Calculated properties

compound  space group  case  functional  remark  surface formation energy [J m-2]
Mg5VRh6  Cmmm  (010) surface, 12.9 Å film  rev-vdW-DF2  doubtful: it includes the strain energy of another functional's geometry  1.61